Calculated properties

Formula & Symmetry & System & Method & Remark & Result \\
\hline
W (tungsten) & Im-3m & randomly placed S atoms on W sites, 12.0 per 100 lattice sites, atoms at rest, averaged over directions & PBEsol + Kubo-Greenwood & spin-orbit coupling, which is left out, would probably raise it; not fully relaxed & residual electrical resistivity 103 μΩ cm; concentration-normalised residual resistivity of the defects 8.6 μΩ cm per % of sites \\
Si (silicon) & - & native Si interstitial next to As at a substitutional site (Si$_{i}$–As$_{Si}$), net spin 0 μB at charge +1 and 1 μB at charge 0 & HISS & it has rearranged away from the named sites; one vibration describes it poorly; such barriers missed their lab check, and real ones can be far lower & classical barrier for hole capture at charge state 0 (configuration-coordinate diagram) 0.23 eV; Marcus barrier for valence-band hole capture by the 0 charge state 0.01 eV \\